First-principles data

hydroxylated α-Al2O3(0001) surface (15.3 bridging OH nm⁻²), reaction O-H* + O-ZrCl3* → (O)2ZrCl2* + HCl (later ligand exchange; following O-H* + ZrCl4 → O-ZrCl3* + HCl; the grafted Zr is bonded to one O and two OH of the surface), surface cell area 1.37 nm² by r²SCAN+rVV10 (remark: other bonds change too) -> q_Bader of the reacting O atom at the TS -1.47 e, q_Bader of the reacting H atom at the TS 0.43 e, q_Bader of the reacting Zr atom at the TS 2.54 e, q_Bader of the reacting Cl atom at the TS -0.46 e
amorphous HfO2 film surface with an areal OH density of 6.7/nm², reaction O-H* + HfCp2Me2 → O-Hf(C5H5)2Me* + CH4 (HfCp2Me2 = bis(cyclopentadienyl)dimethylhafnium) at a full inhibitor layer of butanethiol (bound by BuSH + OH* → C4H9S* + H2O; 3.3 per nm²), 1.19 nm² surface unit cell by r²SCAN+rVV10 (remark: a spectator ligand has slipped on or left its metal; a surface atom is drawn up, over an unknown barrier; an unconfirmed saddle; one patch of a glass that a learned potential made) -> Bader partial charge on the reacting O atom in the transition-state structure -1.26 e, Bader partial charge on the reacting H atom in the transition-state structure 0.49 e, Bader partial charge on the reacting Hf atom in the transition-state structure 2.26 e, Bader partial charge on the reacting C atom in the transition-state structure -0.46 e
α-cristobalite SiO2(101) surface with a coverage of 4.9 F/nm², etch step (*O)3SiF + Cl(g) → (*O)2SiClF + *O• (Cl• breaking the Si-O back bond, from the Si side), 1.63 nm² supercell by r²SCAN+rVV10 (remark: charges from the smooth valence density) -> q_Bader(reacting O) at the TS -1.08 e, q_Bader(reacting Si) at the TS 3.21 e, q_Bader(reacting Cl) at the TS -0.69 e
amorphous TiO2 with 4.1 OH per nm², reaction O-H* + Hf(NMe2)4 → O-Hf(NMe2)3* + HNMe2 (Hf(NMe2)4 = tetrakis(dimethylamido)hafnium), 1.46 nm² cell by r²SCAN+rVV10 (remark: one patch of a glass that a learned potential made) -> Bader partial charge on the reacting O atom in the transition-state structure -1.23 e, Bader partial charge on the reacting H atom in the transition-state structure 0.62 e, Bader partial charge on the reacting Hf atom in the transition-state structure 2.49 e, Bader partial charge on the reacting N atom in the transition-state structure -1.25 e